According to r2SCAN+rVV10, SrAl2Ge2 (P-3m1) has a net moment of 0.00 μB per atom.

At the GGA-PBEsol level, MgSi8C8 (P-6m2) shows a net moment of 0.00 μB per atom.

According to HSE, Ir2Pt (Pnma, orthorhombic) has a net moment of 0.00 μB per atom.

According to r²SCAN, Ag2Au (Immm, orthorhombic) has a net moment of 0.00 μB per atom.

According to r²SCAN, Nb3Tc4Ga2 (I4/mmm, tetragonal) (remark: the magnetic order is undecided) has a net moment of 0.12 μB per atom.

At the r²SCAN level, RuRh3Be16Al4 (P3m1) shows a net moment of 0.00 μB per atom.

According to r²SCAN, Cs4Cu10Au5 (P4/n) has a net moment of 0.00 μB per atom.

At the r2SCAN+rVV10 level, Bi7Te (C2/m, monoclinic) shows a net moment of 0.00 μB per atom.